{"compound": "Ni6BSi2", "space_group": "P-62m", "method": "GGA-PBE", "near-Fermi-level density of states (DOS, window half-width ≈ 0.2 eV) [states/eV per atom]": 0.439}
{"compound": "LiFeP", "space_group": "P4/nmm", "system": "-3% uniaxial strain along [001]", "method": "LDA (VWN)", "near-Fermi-level density of states (DOS, window half-width ≈ 0.2 eV) [states/eV per atom]": 0.502}
{"compound": "LaHg2", "space_group": "P6/mmm", "system": "-2% biaxial strain in the (0001) plane", "method": "GGA-PBEsol", "near-Fermi-level density of states (DOS, window half-width ≈ 0.2 eV) [states/eV per atom]": 0.760, "Fermi-surface average of vF [10⁵ m/s]": 5.177, "half-trace of the in-plane stress tensor (compression negative) [GPa]": -2.705}
{"compound": "PtCuAl", "space_group": "I4mm", "method": "GGA-PBEsol", "near-Fermi-level density of states (DOS, window half-width ≈ 0.2 eV) [states/eV per atom]": 0.361, "Fermi-surface average of vF [10⁵ m/s]": 8.404}